Calculated properties

O vacancy near the nitrided SiO2/4H-SiC interface (polar faces), in amorphous SiO2, 4.6 Å from interface 1 (nitrided SiO2 on Si-face 4H-SiC(0001)), site bonded to 2 Si | TASK (remark: one site in one model; shallow levels aren't counted) | stable charge across the gap of 4H-SiC: 0.00 e